DFT results

We ran RPBE on r2SCAN geometries on Nb impurity in TaSi<sub>2</sub> [P6<sub>2</sub>22] (chemical potentials bounded by the elemental phases or spontaneous vacancy formation, competing compounds not considered) (remark: the same calculation in r2SCAN missed its lab check; this route is in doubt) and found that its activation energy for Ta-vacancy-mediated diffusion at equilibrium under Ta-rich conditions, referenced to the most stable site is 8.27 eV and its equilibrium E<sub>a</sub> for Ta-vacancy-assisted diffusion from the ground-state site, Si-rich is 6.94 eV.
We ran optB86b-vdW on r2SCAN geometries on Pt impurity in Ta<sub>2</sub>N [P-31m] (chemical potentials bounded by the elemental phases or spontaneous vacancy formation, competing compounds not considered) (remark: the same calculation in r2SCAN missed its lab check; this route is in doubt) and found that its activation energy for Ta-vacancy-mediated diffusion at equilibrium under Ta-rich conditions, referenced to the most stable site is 5.69 eV and its equilibrium E<sub>a</sub> for Ta-vacancy-assisted diffusion from the ground-state site, N-rich is 4.14 eV.
We ran r2SCAN meta-GGA on dissolved Zr in TaN [P-62m] (rich limits set by the pure elements or spontaneous vacancies, ignoring other compounds) (remark: this method missed its lab check; may not be converged with the cell's size; this route is in doubt) and found that its activation energy for Ta-vacancy-mediated diffusion at equilibrium under Ta-rich conditions, referenced to the most stable site is 6.56 eV and its equilibrium E<sub>a</sub> for Ta-vacancy-assisted diffusion from the ground-state site, N-rich is 3.86 eV.
We ran RPBE on r2SCAN geometries on Be impurity in Ta<sub>2</sub>C [P-3m1] (chemical potentials bounded by the elemental phases or spontaneous vacancy formation, competing compounds not considered) (remark: the same calculation in r2SCAN missed its lab check) and found that its activation energy for Ta-vacancy-mediated diffusion at equilibrium under Ta-rich conditions, referenced to the most stable site is 9.29 eV and its equilibrium E<sub>a</sub> for Ta-vacancy-assisted diffusion from the ground-state site, C-rich is 6.92 eV.